PbRuO$_3$Te in Amm2 | GGA-PBEsol | volume 16.7 Å³/atom
Ruddlesden-Popper Sr2HfO4 in I4/mmm, at 4 GPa | GGA-PBE | lowest optical phonon at the zone centre (negative if imaginary) 60.18 cm⁻¹ | mean electronic relative permittivity 4.078
gallium aluminum oxide (GaAlO$_3$) in R$\bar{3}$ | GGA-PBEsol | volume 9.1 Å³/atom
MgB$_2$H$_8$ in P4$_2$nm | r2SCAN+D4 | hole mass (harmonic mean over directions) 1.996 m_e
Mg$_4$S$_2$SeTe in P3m1 | GGA-PBE | volume 26.6 Å³/atom
Mg2SnBr6, sheet | GGA-PBEsol | lattice constant a 3.917 Å | lattice constant b 21.01 Å | mean distance to the nearest neighbour 2.702 Å | height between the outermost atoms 3.279 Å
boron antimonide, atomically thin sheet | GGA-PBEsol (remark: without LO-TO splitting) | highest zone-center phonon frequency 721 cm-1
Sn$_2$Ge$_2$SeTe$_3$ in Cm, -0.75% uniaxial strain along [001] | r²SCAN | longest distance from Ge to its first shell of neighbours 3.371 Å
LuScSi$_2$O$_7$ in C2, at 8 GPa | r²SCAN | volume 11.5 Å³/atom
Mg$_3$Sb$_2$As$_2$P$_2$ in Cmm2, +0.5% uniaxial strain along [010] | vdW-DF-cx | density of states within about 0.2 eV of the Fermi level 0.232 states/eV per atom
calcium gold indium oxide (Ca$_2$AuInO$_4$) in P4/mmm | r2SCAN+rVV10 | density of states within about 0.2 eV of the Fermi level 0.150 states/eV per atom
Zr2MoWSi8 in C222 | PW91 | calculated band gap 0.00 eV